Simulation summary

DFT-PBEsol predicts that indium arsenide (F-43m, #216) (under uniaxial tension along [210], all other stress components relaxed) (remark: the same calculation in r2SCAN missed its lab check) has a theoretical tensile strength, taken at the first true-stress peak of 8.82 GPa.
ωB97M-V//ωB97X-D3(BJ) predicts that the gas-phase dissociative electron attachment e⁻ + CrCpF → CrCp⁻ + F (remark: not checked against measurements) has an Eth (thermochemical, 0 K) of 4.88 eV.